Task: estimate the the study of a defect (r2SCAN, against HSE06's band edges, with one trapped carrier's self-interaction removed) result for the Ge_{As} defect in orthorhombic diarsenic pentoxide.
Answer: defect's formation energy in mid-gap, under the growth that favours it 1.47 eV and peak energy of the acceptor's emission 0.94 eV

Task: estimate the the study of a defect (r2SCAN+rVV10, against HSE06's band edges) result for the H_{i} defect in orthorhombic K2CuNbSe4 [Fddd, orthorhombic].
Answer: defect's formation energy in mid-gap, under the growth that favours it 1.95 eV and formation energy of interstitial H⁺ at the valence-band top 1.11 eV

Q: What does the study of a defect (r2SCAN+rVV10, against HSE06's band edges, with one trapped carrier's self-interaction removed) give for the P_{S} defect in orthorhombic Er2TeS2 [Immm, orthorhombic]?
A: The defect's formation energy in mid-gap, under the growth that favours it is 1.23 eV.

Q: What does the study of a defect (r2SCAN+rVV10, against HSE06's band edges) give for the H_{i} defect in tetragonal RbLiSe [P4/nmm, tetragonal]?
A: The defect's formation energy in mid-gap, under the growth that favours it is 2.02 eV.

Task: estimate the the study of a defect (r2SCAN+rVV10, against HSE06's band edges) result for the H_{i} defect in orthorhombic AIS.
Answer: defect's formation energy in mid-gap, under the growth that favours it 1.05 eV

Q: What does the study of a defect (r2SCAN, against HSE06's band edges) give for the H_{i} defect in orthorhombic Cd4BeTe5 [Imm2, orthorhombic]?
A: The defect's formation energy in mid-gap, under the growth that favours it is 1.65 eV.

Task: estimate the the study of a defect (r2SCAN+rVV10, against HSE06's band edges) result for the H_{i} defect in monoclinic SrSnS2 [P2_1/c, monoclinic].
Answer: defect's formation energy in mid-gap, under the growth that favours it 1.86 eV

Task: estimate the the study of a defect (r2SCAN+rVV10, against HSE06's band edges) result for the H_{i} defect in monoclinic AsPSe3 [P2_1/c, monoclinic].
Answer: defect's formation energy in mid-gap, under the growth that favours it 1.44 eV

Q: What does the study of a defect (r2SCAN+rVV10, against HSE06's band edges) give for the Te_{I} defect in rhombohedral Li2HfI6 [R-3, rhombohedral]?
A: The defect's formation energy in mid-gap, under the growth that favours it is 1.38 eV, the peak energy of the emission is 1.08 eV and the defect's classical barrier to capture is 0.43 eV.

Q: What does the study of a defect (r2SCAN+rVV10, against HSE06's band edges) give for the As_{Se} defect in antifluorite dipotassium selenide [Fm-3m, cubic]?
A: The defect's formation energy in mid-gap, under the growth that favours it is 0.77 eV.

Q: What does the study of a defect (r2SCAN+rVV10, against HSE06's band edges) give for the H_{i} defect in trigonal Cs3As2I9 [P-3m1, trigonal]?
A: The defect's formation energy in mid-gap, under the growth that favours it is 1.30 eV.

Task: estimate the the study of a defect (r2SCAN, against HSE06's band edges) result for the H_{i} defect in HP-bismuth trioxide [P31c, trigonal].
Answer: defect's formation energy in mid-gap, under the growth that favours it -0.22 eV